trigonal LuAuTe2 in P3m1 by HSE06 -> theoretical E$_{g}$^dir 1.31 eV
WCrFeO$_{6}$ in Cmmm by PBE -> theoretical E$_{g}$^dir 0.08 eV
CsMgAs in P4/nmm by r2SCAN+rVV10 -> theoretical E$_{g}$^dir 1.52 eV
RuAlO$_{4}$ in C2/m by r2SCAN -> theoretical E$_{g}$^dir 0.30 eV